amorphous Si1O1.45N0.36 on monolayer WS2 was studied in r²SCAN (remark: a learned potential made the glass; this method failed its lab check), where its ρ (insulator) equals 2.407 g/cm³ and its optical permittivity of the dielectric equals 2.474.

CoAl in contact with diamond(100) was studied in r²SCAN, where its interface energy equals 4.43 J m-2.

Cmc2$_{1}$ SrBi$_{2}$Ta$_{2}$O$_{9}$(100) on top of Cmce Bi$_{2}$TeO$_{6}$(010) was studied in r2SCAN+rVV10, where its work of separation equals 2.84 J m-2, its d$_{min}$ (film–substrate) equals 2.30 Å and its potential step due to the interface dipole equals 0.37 eV.

Within r2SCAN+rVV10, the Sc-terminated ScB$_{2}$(11$\bar{2}$1) (aluminium diboride type)/Ga(010) interface is found to have a work of separation of 2.70 J m-2, an adhesion energy W$_{ad}$ (capped at twice the metal's surface energy) of 2.64 J m-2, a contact angle of 0 ° and an interfacial spacing d of 1.09 Å.

Ni$_{3}$B in contact with AlP(001) was studied in r²SCAN, where its interface energy equals 1.10 J m-2.

the Fm$\bar{3}$m Na$_{2}$S(110)/Pnma BaBr$_{2}$(100) interface was studied in r2SCAN+rVV10 with HSE06 band edges, where its valence band offset E$_{v}$(Na$_{2}$S) − E$_{v}$(BaBr$_{2}$) equals 1.51 eV and its conduction band offset E$_{c}$(Na$_{2}$S) − E$_{c}$(BaBr$_{2}$) equals -0.09 eV.

In_Si at the NiSi(101)/Si(111) interface (impurity sheet density 1.95×10¹⁴ cm⁻²) was studied in HSE (remark: an idealized interface; the same calculation in r2SCAN failed its lab check), where its Schottky barrier height for electrons equals 0.64 eV and its p-type Schottky barrier height equals 0.52 eV.

a LaTc gate electrode on a-Al$_{2}$O$_{3}$ was studied in r²SCAN (remark: a learned potential made the glass), where its work function of the separated electrode equals 2.609 eV and its work of adhesion W$_{ad}$ for rigid separation equals 2.174 J m-2.

Within r2SCAN+rVV10, P4/nmm ZrSiS(001) on top of R$\bar{3}$m Sb$_{2}$Te$_{3}$(0001) (remark: this method failed a lab check: work of separation) is found to have a work of separation of 0.34 J m-2.

I4/mcm Ta$_{2}$B(101) on a Pm$\bar{3}$m CsHgF$_{3}$(100) substrate was studied in r2SCAN+rVV10 with HSE06 band edges (remark: this method failed a lab check: a barrier's change between two metals on one substrate), where its electron injection barrier equals -0.26 eV and its hole injection barrier equals 2.59 eV.

Within r²SCAN, IrO2 on 3C-SiC(001) is found to have an interface energy of -3.67 J m-2.

the AlF$_{3}$(11$\bar{2}$0) (rhombohedral trifluoride type)/Co(0001) interface was studied in r2SCAN+rVV10 (remark: this method failed a lab check: a work of adhesion's change between two substrates), where its work of separation equals 0.29 J m-2, its adhesion energy W$_{ad}$ (capped at twice the metal's surface energy) equals 0.29 J m-2 and its contact angle equals 153 °.

Within r2SCAN+rVV10, Fddd TiSi$_{2}$(111) on top of Cmmm Nb$_{5}$B$_{6}$(010) is found to have a work of separation of 4.24 J m-2, a d$_{min}$ (film–substrate) of 2.14 Å and a ΔΦ (TiSi$_{2}$ relative to Nb$_{5}$B$_{6}$) of 0.50 eV.

Pm$\bar{3}$m TbMg(110) on top of Pnma YF$_{3}$(010) was studied in r2SCAN+rVV10, where its d$_{min}$ (film–substrate) equals 2.04 Å and its potential step due to the interface dipole equals 0.71 eV.

Within r2SCAN+rVV10, Pmmn Cu$_{3}$Al(001) on top of P4/nmm WO$_{3}$(001) (remark: this method failed a lab check: work of separation) is found to have a work of separation of 1.21 J m-2.

Within r2SCAN+rVV10, Pnma YAlO$_{3}$(100) on top of Fm$\bar{3}$m Au(110) (remark: an idealized interface; this method failed its lab check) is found to have an inverse interface capacitance with both electronic and lattice screening of 1.8 m²/F and a relaxed-ion EOT penalty of 0.6 Å.

Zr2Co on 3C-SiC(110) was studied in r2SCAN with HSE06 band edges (remark: this method failed its lab check), where its electron injection barrier equals 0.48 eV and its hole injection barrier equals 1.74 eV.

Within HSE06 with r2SCAN's spin-orbit shift, PtTeSe on ZrSSe is found to have a calculated bandgap of ZrSSe of 1.376 eV and a calculated bandgap of PtTeSe of 1.131 eV.

Within r²SCAN, amorphous Zn0.9Al0.1O1.05 on GaN (remark: a learned potential made the glass) is found to have a ρ (insulator) of 5.150 g/cm³ and an optical permittivity of the dielectric of 3.885.

Within r2SCAN+rVV10, I4/mcm W$_{2}$B(001) on top of P6$_{3}$/mmc CuAlO$_{2}$(10$\bar{1}$0) is found to have a d$_{min}$ (film–substrate) of 2.02 Å and a potential step due to the interface dipole of 0.54 eV.

Within r2SCAN+rVV10, P6$_{3}$/mmc Ru(0001) on top of R$\bar{3}$m CaCN$_{2}$(01$\bar{1}$2) (remark: this method failed a lab check: work of separation) is found to have a work of separation of 0.99 J m-2.

Within r2SCAN with HSE06 band edges, RhPb$_{2}$ in contact with AlGaAs$_{2}$(001) (remark: this method failed its lab check) is found to have an electron injection barrier of 1.04 eV and a hole injection barrier of 0.70 eV.

the P31c Si$_{3}$N$_{4}$(10$\bar{1}$0)/P6$_{3}$/mmc WS$_{2}$(0001) interface was studied in r2SCAN+rVV10 with HSE06 band edges, where its valence band offset E$_{v}$(Si$_{3}$N$_{4}$) − E$_{v}$(WS$_{2}$) equals -0.16 eV and its conduction band offset E$_{c}$(Si$_{3}$N$_{4}$) − E$_{c}$(WS$_{2}$) equals 4.48 eV.

a largely disordered AgZn gate electrode on a-Al$_{2}$O$_{3}$, with 4.5 interfacial O atoms per nm² was studied in r2SCAN with HSE06 band edges (remark: a learned potential made the glass; doubtful), where its hole injection barrier equals 3.096 eV.